HgAgTeI in Pmma | HSE06+D3 | atomic volume: 32.4 Å³ per atom
BiRuS in P21/c | r2SCAN | atomic volume: 19.7 Å³ per atom
CrGa<sub>3</sub>O<sub>6</sub> in P-4m2 | r2SCAN+U | magnetization M: 0.00 μ_B/atom
MoTeO6 in P2/c | r2SCAN+U | bulk modulus B: 82 GPa
Zn3MoN4 in Pbca | r2SCAN | calculated density: 5.88 g/cm³ | E<sub>compound</sub> − E<sub>competing</sub> phases: 25 meV per atom | energy of cohesion: 3.98 eV/atom
Sr<sub>2</sub>GeVO<sub>6</sub> in I4/mmm | r2SCANh | atomic volume: 11.2 Å³ per atom
Zn<sub>2</sub>SbN<sub>3</sub> in C2/m, (1 1 -1) surface | r2SCAN+rVV10 | surface energy σ: 1.44 J m-2
NaMg5Cr4Si5O20(AsO4) in I-4c2 | r2SCAN+U | atomic volume: 10.0 Å³ per atom
B<sub>5</sub>C<sub>2</sub>N<sub>5</sub> in Pmma | r2SCAN | ΔH<sub>f</sub>: -1.09 eV/atom
V<sub>6</sub>LuS<sub>8</sub> in P-3m1 | HSE06 | calculated direct band gap: 0.15 eV
PbKCl<sub>3</sub> in Pnma | r2SCAN+rVV10 | atomic volume: 30.6 Å³ per atom
Al<sub>8</sub>In<sub>10</sub>ZnSiP<sub>20</sub> in P1, (-2 1 2) surface, another cut | r2SCAN+rVV10 | surface energy σ: 0.99 J m-2
V4Cd2C3 in R-3m, no spin | r2SCAN | atomic volume: 12.0 Å³ per atom
chalcopyrite CuBSe<sub>2</sub> in I-42d | r2SCAN+rVV10 | calculated density: 5.77 g/cm³ | E<sub>compound</sub> − E<sub>competing</sub> phases: 33 meV per atom | energy of cohesion: 4.15 eV/atom
TmIr in Pm-3m, no spin | r2SCAN | modulus of rigidity: 41.3 GPa | Young's modulus of elasticity: 114 GPa
GaSr<sub>4</sub>NaAs<sub>2</sub>Te<sub>3</sub> in C2/c | r2SCAN+rVV10 | atomic volume: 31.4 Å³ per atom